Computed values

Compound  Space group  Case  Functional  Remark  Result
CH3_S defect in free-standing single-layer 2H-MoS2  -  -  rev-vdW-DF2  the same atoms are lower as another defect; such values missed their lab check  trap level E_t − E_v (+/0) 0.95 eV; trap depth E_c − E_t (+/0) 0.78 eV; Fermi-level position of the +1/0 charge-state transition, with the vacuum level as zero -5.21 eV; trap level E_t − E_v (0/-) 1.88 eV; trap depth E_c − E_t (0/-) -0.15 eV; Fermi-level position of the 0/-1 charge-state transition, with the vacuum level as zero -4.28 eV
a-Si3N4 with 4.3 NH2/nm² and 4.3 NH/nm²  -  MoCl5 adsorbed on a full inhibitor layer of 1,2,4-triazole (bound by triazole + NH2* → C2H2N3* + NH3; 3.4 per nm²), 1.16 nm² supercell  HSE06-D3(BJ)//r²SCAN+rVV10  not checked against measurements; one patch of a glass that a learned potential made; the slab has a lower form  non-dissociative adsorption energy (negative if bound) -1.56 eV
SiH4 on the 2×1 reconstructed Si(100) surface terminated by one Br per dimer atom  -  0.85 intact molecules per nm²  rev-vdW-DF2//r²SCAN+rVV10  not checked against measurements  E_slab+ads − E_slab − E_ads,free -0.14 eV
glassy InGaZnO4  -  In atom (neighbours O at 2.07, 2.12, 2.15 and 2.28 Å; H at 1.89 Å; nearest metal Ga at 3.14 Å; 1.89 Å from the defect) at interstitial H (charge -1; as H on metal; nearest metals In at 1.9 Å, In at 2.0 Å, Ga at 3.2 Å, Ga at 3.3 Å and Ga at 3.4 Å)  HSE06 on r²SCAN geometries  such values missed their lab check, which had only other elements; a learned potential made the glass; usually not the lowest form at this charge; includes a lasting rearrangement of the glass; the sign means little, as η is near 1  C_Q(¹¹⁵In) -179 MHz; quadrupole asymmetry parameter η 0.94
electron-impact dissociative attachment of ZrOCl2 gas forming ZrCl2 and O⁻  -  -  ωB97M-V//ωB97X-D3(BJ)  not checked against measurements  minimum energy thermochemically required for the reaction at 0 K 6.08 eV
CH3C(C)CHC(C)CH3 on O/Ru(0001) at an O precoverage of 3.9 atoms/nm²  -  surface cell area 1.02 nm²  rev-vdW-DF2  -  Bader charge on the adsorbate (net) -0.85 e; Δφ on adsorption -0.78 eV; wavenumber of the stiffest harmonic adsorbate mode 3057 1/cm
6-atom ruthenium nucleus on the graphene surface  -  not reacted with the substrate  GGA-PBEsol  the same calculation in r2SCAN+rVV10 missed its lab check  energy of the heaped or upright form less the flat-lying form -2.13 eV
gas-phase reaction SiCl2 → SiCl + Cl  -  -  r²SCAN-D4//PBE0-D3(BJ)  -  ΔH_rxn at 298 K 433.2 kJ mol⁻¹
one adsorbed Au atom at an A-type step (square, {100}-like step face) on Au(111)  -  -  transition-state theory on RPBE with r²SCAN+rVV10's prefactor  the same calculation in r2SCAN+rVV10 missed its lab check on barriers  hop-over (roll-over) step-descent rate per path at 25 °C 4e+08 s⁻¹; hop-over (roll-over) step-descent rate per path at 100 °C 2e+09 s⁻¹; hop-over (roll-over) step-descent rate per path at 250 °C 1.3e+10 s⁻¹; hop-over (roll-over) step-descent rate per path at 400 °C 3.5e+10 s⁻¹
an O vacancy with added N near the interface of amorphous Al2O3 on amorphous InGaZnO4  -  0.2 Å into the amorphous InGaZnO4 from interface 1  HISS  one site in one model; a lower structure may be missing; includes a wider rearrangement of the stack; not checked against measurements  defect passivation energy, N2 molecule reference, mid-gap Fermi level of amorphous InGaZnO4 (negative = energy released) 0.96 eV; ΔE of the reaction defect + NH3 → passivated defect + 3/2 H2 at E_F = midgap of amorphous InGaZnO4 (ΔE < 0 exothermic) 2.18 eV
single cobalt adatom on Cu(100) whose surface layer is a quarter In  -  -  RPBE  not checked against measurements; the adatom is metastable, as it's lower once it enters or rearranges the surface; the added element's arrangement is assumed  surface migration energy by the hopping mechanism, easiest direction 0.522 eV; exchange-mechanism migration barrier of the adatom at the surface 0.213 eV
hexagonal lanthanum sesquioxide  -  lanthanum-site niobium  r²SCAN with HSE06 band edges  -  zero-phonon line energy E_ZPL for capture of a hole by the defect with charge +1 3.78 eV; structural relaxation energy after a defect of charge +1 captures a hole 1.14 eV; average vibrational quantum for hole capture by a center of charge +1 58 meV; lower-bound estimate of the Huang–Rhys parameter S for hole trapping in charge state +1 19.6; classical barrier height E_b for nonradiative h⁺ capture at q = +1 1.52 eV; emission linewidth at room temperature for hole capture by the +1 charge state 0.68 eV
monoclinic hafnium(IV) oxide  -  hydrogen in an interstitial position neighboring oxygen-site nitrogen, charge +1, spin 1/2, on the O site with 3 Hf at a mean 2.08 Å, about C1 symmetry, nucleus: O with 3 Hf at 2.05 to 2.14 Å, 2.7 Å from the atom with the most spin  r²SCAN on HSE06 geometries  this charge is never the stable one  ¹⁷O quadrupole coupling constant 1.39 MHz; spin-up minus spin-down electron count in the atom's Voronoi cell 0.036 electrons
zinc blende boron nitride  -  boron-site germanium, q = +1  HSE06 hybrid DFT  from a small supercell, whose images affect the defect strongly  radial distance R of the 4 nearest N atoms from Ge 1.76 Å; stretching force constant between germanium and each of its 4 nearest nitrogen atoms 28.0 eV/Å²
2H-tungsten(IV) sulfide  -  sulfur-site boron  HSE06 hybrid DFT  -  highest stable charge state 0.00 e; lowest value of q among the stable charge states -1 e
amorphous In-Ga-Zn oxide (In:Ga:Zn = 4:1:1)  -  O atom (bonded to 3 In; 3.80 Å from the defect) at an O vacancy holding two H (charge +2; as one H on metal and a hydroxyl; the missing O was bonded to 4 In; nearest metals In at 2.1 Å, In at 2.2 Å, In at 2.3 Å, In at 2.7 Å and In at 3.6 Å)  r2SCAN meta-GGA  such values missed their lab check; a learned potential made the glass; includes a lasting rearrangement of the glass  ¹⁷O NMR quadrupolar coupling parameter C_Q 5.62 MHz; quadrupole asymmetry parameter η 0.26
amorphous mixed oxide of indium, gallium and zinc in the atomic proportions 2:2:1  -  O atom (bonded to 1 In, 2 Ga and 1 Zn at 1.88 to 2.28 Å), sample 3, generated by quenching, no defect introduced  r2SCAN meta-GGA  such values missed their lab check; a learned potential made the glass  ¹⁷O NMR quadrupolar coupling parameter C_Q 3.03 MHz; quadrupole asymmetry parameter η 0.75
pyridine on clean Al(111)  -  0.91 intact molecules per nm²  r²SCAN+rVV10  this method missed its lab check  E_slab+ads − E_slab − E_ads,free -0.91 eV
electron-induced heterolytic cleavage SiOI2 → SiI2⁺ + O⁻ in the gas phase  -  -  B2GP-PLYP-D3(BJ)//ωB97X-D3(BJ)  not checked against measurements  minimum energy thermochemically required for the reaction at 0 K 12.73 eV
cobalt metal  Fm-3m, No. 225  suspended (111)-oriented film, 1.8 nm in thickness,, at 300 K, for charge transport in the [10-1] direction in a slab of 9 atomic planes  r²SCAN on rescaled PBEsol geometries  not checked against measurements; a lower magnetic state may have been missed  G_ball/W (ΔE_F = -0.2 eV) 26.9 G₀/nm; G_ball/W (ΔE_F = -0.1 eV) 26.8 G₀/nm; G_ball/W (ΔE_F = +0.1 eV) 27.0 G₀/nm; G_ball/W (ΔE_F = +0.2 eV) 27.8 G₀/nm
near-interface Si dangling bond with three Si back-bonds at Al2O3/Si(001)  -  0.9 Å below the upper Al2O3/Si(001) interface (interface 1), in the Si  TASK  one site in one model; shallow levels aren't counted  most stable defect charge state with the Fermi energy at the top of the silicon valence band 0.00 e; most stable charge state for a Fermi level at the Si conduction-band edge -1 e
intermediate local minimum on the PES of the gas-phase insertion SiHCl3 + SiH2 → SiH3SiCl3  -  total spin 0, having both the existing and the new bonds  PBE0-D3(BJ)//ωB97X-D3(BJ)  not checked against measurements  enthalpy change from the free reactants at 298 K -98.3 kJ mol⁻¹
TMGa precursor adsorbed on a bare (110)-oriented NiAl substrate  -  coverage 1.08 per nm², reacted: split into GaC2H6 (on Ni) and CH3 (on Al and Ni), 1 Ga-C bond opened  vdW-DF2  -  shortest Ga-Ni bond length between adsorbate and surface 2.45 Å
amorphous Ta2O5 with 4.7 OH per nm²  -  reaction O-H* + Ru(EtCp)2 → O-Ru(EtCp)* + EtCpH (Ru(EtCp)2 = bis(ethylcyclopentadienyl)ruthenium) at a full inhibitor layer of butanethiol (bound by BuSH + OH* → C4H9S* + H2O; 3.1 per nm²), less one molecule per cell,, 1.27 nm² cell  r²SCAN+rVV10  not checked against measurements; one patch of a glass that a learned potential made; the slab has a lower form  E(adsorbed products) − E(separated reactants) -0.23 eV; ΔE_r for non-interacting reactants going to non-interacting products 1.04 eV
N on O's site in amorphous Ga2O3  -  at an O site originally bonded to Ga at 1.81 Å, Ga at 1.89 Å, Ga at 1.90 Å  r2SCAN meta-GGA  a learned potential made the glass; not checked against measurements, and a related check on crystals missed; a single hole may be bound too weakly; one site in one model  trap depth E_c − E_t (+/0) 1.26 eV; trap depth E_c − E_t (0/-) 1.03 eV; trap level E_t − E_v (+/0) 1.24 eV; trap level E_t − E_v (0/-) 1.48 eV
the gas-phase dissociative ionization e⁻ + MnCl(CO) → Mn(CO) + Cl⁺ + 2 e⁻  -  -  B2GP-PLYP-D3(BJ)//ωB97X-D3(BJ)  not checked against measurements; spin-contaminated; a ligand is only loosely held, with no true bond  minimum energy thermochemically required for the reaction at 0 K 16.59 eV
Al single atom on defective free-standing 1H-MoS2 monolayer with a seven-atom vacancy (1 Mo + its 6 S neighbours)  -  at its final position after adsorption  r²SCAN+rVV10  -  Q_B(Al) 0.34 e; Hirshfeld moment on Al 0.04 Bohr magnetons; net spin moment 1 Bohr magnetons; shortest Al–Mo interatomic distance 2.97 Å
polar orthorhombic (Pca21) HfO2 with Sr on 3.12% of the cation sites and compensating vacancies on 1.56% of the O sites  -  0% biaxially strained (111) film, disorder represented by a single Hf31SrO63 SQS, concerted polarization flip via Pbcm as the oxygens pass between cations from one side of their plane to the other  GGA-PBEsol  not checked against measurements  switching barrier E_b 161.8 meV per formula unit; end-point energy difference of the switching path (final minus initial) at fixed dopant arrangement -0.1 meV per formula unit; P_s along c (ΔP/2) 65.7 μC/cm²
H2O2(ads) → OOH(ads) + H(ads) on the W(110) surface  -  -  harmonic transition-state theory on r²SCAN+rVV10//rev-vdW-DF2  the same calculation in rev-vdW-DF2 missed its lab check on barriers; probably too high; only an estimate, as no saddle converged; a reactant or product has no intact minimum  log10 of the reverse rate constant in s⁻¹ at 300 °C, per site at unit coverages 10.0
the gas-phase dissociation GeMe3(acac)⁺ (in loosely held pieces) → GeMe3⁺ + acac  -  acac: acetylacetonato  ωB97M-V//ωB97X-D3(BJ)  not checked against measurements  ΔE of dissociation at 0 K 2.10 eV
methyl-terminated amorphous SiO2 with residual OH (2.8 Si-CH3 and 1.4 OH per nm²), a model of SiOCH  -  reaction O-H* + SiMe2(C2H4CF3)(NMe2) → O-SiMe2(C2H4CF3)* + HNMe2 (SiMe2(C2H4CF3)(NMe2) = (dimethylamino)dimethyl(3,3,3-trifluoropropyl)silane), in-plane cell area 1.45 nm², pressure of the gas 10 Pa  transition-state theory on r²SCAN+rVV10  this method missed its lab check on sticking probabilities; one patch of a glass that a learned potential made; the slab may have a lower form  Arrhenius activation energy E_a with the adsorbed state as initial state, T = 250 °C 0.55 eV; log10 of the first-order pre-exponential factor for reaction of the adsorbed species in s⁻¹ at 250 °C 11.3; log10 of the first-order rate constant for reaction of the adsorbed species, in s⁻¹, at 250 °C 6.0; log10 of the back-reaction rate constant in s⁻¹ at 250 °C -1.3; base-10 logarithm of the reactive sticking coefficient, 250 °C -4.8
gas-phase dissociative ionization e⁻ + Mo(cod)(CO)3 → Mo(cod)(CO)2 + CO⁺ + 2 e⁻  -  cod: 1,5-cyclooctadiene  PBE0-D3(BJ)//ωB97X-D3(BJ)  not checked against measurements  minimum energy thermochemically required for the reaction at 0 K 16.03 eV